Calculated properties

Within HISS, MnNi2S6 (manganese nickel sulfide) (C2/m) is found to have a maximum site-projected spin moment of 3.468 μB.
Sn on the Ti site (Sn_Ti) in Ba3ScTi2O9 (barium scandium titanium oxide) (P-3m1) (site fraction 1/4) was studied in r2SCAN, where its maximum site-projected spin moment equals 0.244 μB.